When the Cl_O defect in a-In-Ga-Zn-O with a cation ratio of In:Ga:Zn = 1:3:6 (at an O site originally bonded to In at 2.12 Å, Zn at 2.15 Å, In at 2.29 Å, In at 2.41 Å) is calculated with HSE06 (relaxed in HSE06) (remark: a learned potential made the glass; not checked against measurements; one site in one model; includes a lasting rearrangement of the glass), the Fermi level, counted upwards from the conduction band minimum, at which the ion takes two electrons and parts into a neutral O vacancy and a distant ion (charge +1) is 0.69 eV.